Computed values

## tetragonal SrMg₄In₈ in #139
r²SCAN results
modulus of rigidity (G): 14 GPa
elastic modulus: 37 GPa

## orthorhombic Zr₂Ni₃ (111) surface in #43, sites: 1
RPA, on RPBE's structures results
E_ads(H) from the RPA: -0.99 eV

## monoclinic Li₂ReBr₆ (021) surface in #12
r2SCAN+rVV10 results
γ_surf: 0.22 J m⁻²

## Y3InS6 in Cmc21
r2SCAN+rVV10 results
crystallographic density D_x: 4.08 g/cc
E_compound − E_competing phases: 20 meV/atom
E_coh: 5.41 eV per atom